{"compound": "Cl-modified Si(100) (10.2 Cl nm⁻² added to the bare p(2×2) buckled-dimer reconstruction)", "system": "one impact of a neutral 25 eV Kr atom, at normal incidence onto a 0 K slab, aimed 0.1 Å from the highest Si, flight line 1.85 Å from Cl (height 1.0 Å above the top) and 0.10 Å from Si (at the top)", "method": "r²SCAN+rVV10 on r²SCAN geometries", "remark": "not checked against measurements; a longer run might end differently; one trajectory, not a mean", "lasting energy change (of the relaxed slab and whatever left it, at rest, over the untouched slab and the free projectile) [eV]": 4.14}